{"formula": "monoclinic Zn₂VSe₂S₂", "sg": "C2", "case": "1/1 superlattice", "xc": "optB88-vdW", "energy of formation [eV/atom]": -0.78}
{"formula": "orthorhombic InGaPSb", "sg": "P222₁", "xc": "HSE06", "onset of strong absorption (10 per μm) [eV]": 1.785, "reflectance at 589 nm [%]": 36.67, "refractive index at 589 nm": 3.886, "extinction coefficient at 589 nm": 0.819, "refractive index at 193 nm": 1.237, "extinction coefficient at 193 nm": 2.588}
{"formula": "monoclinic RuSiTe₄", "sg": "P2₁/c", "case": "1/1 superlattice", "xc": "PET-OMat-S (machine-learned potential)", "bulk modulus [GPa]": 58}
{"formula": "Zr4SeS", "sg": "C2/m", "xc": "GFN1-xTB (tight binding)", "computed band gap [eV]": 0.00}
{"formula": "tetragonal Ti₄CrWAl₄", "sg": "P4/m", "xc": "r2SCAN", "energy of formation [eV/atom]": -0.21}
{"formula": "orthorhombic Hf₂TaWSi₂", "sg": "Pmn2₁", "case": "2/2 superlattice", "xc": "PET-OMat-S (machine-learned potential)", "bulk modulus [GPa]": 182}
{"formula": "Y6AsPTe4", "sg": "P21/m", "case": "2 + 2 superlattice", "xc": "PBEsol", "energy of formation [eV/atom]": -1.51}
{"formula": "cubic HfPtCo₄", "sg": "F-43m", "xc": "SCAN+rVV10", "remark": "doubtful: it includes the strain energy of another functional's geometry", "energy of formation [eV/atom]": -0.40}